Computed values

crystal; symmetry; system; functional; remark; core-level Se 3d binding-energy shift (relative to the perfect crystal) [eV]; initial-state part of the Se 3d shift (relative to the perfect crystal) [eV]; final-state (screening) part of the Se 3d shift (relative to the perfect crystal) [eV]
zinc blende ZnSe; F-43m, no. 216; selenium vacancy next to zinc-site lithium (V(Se)–Li(Zn)), charge +1, atom: Se with 3 Zn at 2.41 to 2.43 Å and 1 Li at 2.42 Å, 2.4 Å from the defect; r2SCAN ΔSCF; such values missed their lab check, which had only other elements; -0.09; -0.21; 0.12